* gas-phase reaction BH2N(C(CH3)(NCH(CH3)2))(CH(CH3)2) → CH3CH(CH3)NC(CH3)NC(CH3)CH3 + BH3: transition-state theory on ωB97M(2)//PBE0-D3(BJ) with Lindemann falloff (remark: the same calculation in ωB97M-V missed its lab check on main-group rates; the saddle lies below the separated products) lg(k_upper / s⁻¹) at 300 °C, 100 Pa of N₂ -2.7
* the gas-phase reaction CH2CNCCH → CHCNC + CH2: a collision-limit estimate on ωB97M-V//PBE0-D3(BJ) with Lindemann falloff (remark: not checked against measurements; the products need a change of spin) lg(k_upper / s⁻¹) at 300 °C, 100 Pa of N₂ -18.8
* the gas-phase reaction AlH2(Me-amd) → AlH2 + Me-amd, Me-amd: N,N'-dimethylacetamidinate: a collision-limit estimate on CCSD(T)//PBE0-D3(BJ) with Lindemann falloff (remark: not checked against measurements; the program warned about an electronic state) lg(k_upper / s⁻¹) at 300 °C, 100 Pa of N₂ -26.4